Calculated properties

[r²SCAN+U] V₀.₇₅Ti₀.₂₅O₂ (space group Pnma), random alloy: mixing energy per atom (ΔE_mix) = -9.6 meV per atom, ΔH_mix/[x(1 − x)] = -0.154 eV per shared site, net spin magnetization = 0.25 μB/atom, ρ = 4.17 g cm⁻³, deviation from Vegard's law, (V − V_Vegard)/V_Vegard = 0.4 %
[r²SCAN] Cu2Zn0.375Mg0.625SiS4 (space group Pmn21), random alloy: mixing energy per atom (ΔE_mix) = 1.2 meV per atom, ΔH_mix/[x(1 − x)] = 0.042 eV per shared site, ρ = 3.65 g cm⁻³, deviation from Vegard's law, (V − V_Vegard)/V_Vegard = 0.0 %